## melt-quenched amorphous Si₃₆.₃₆N₁₈.₁₈O₄₅.₄₅, interstitial Li atom (Liᵢ)
HSE06 results
remark: this method failed its lab check in oxides; a learned potential made the glass; HSE06 spreads holes too much in silica; the carrier often lies away from the defect
σ[ε(+1/0)] over sites, level referenced to the VBM: 0.91 eV

## melt-quenched amorphous La₄₀O₆₀, Al atom occupying a La site (Al_La)
HSE06 results
remark: this method failed its lab check; a learned potential made the glass; the carrier often lies away from the defect
σ[ε(+1/0)] over sites, level referenced to the VBM: 0.25 eV
σ[ε(0/-1)] over sites, level referenced to the VBM: 0.18 eV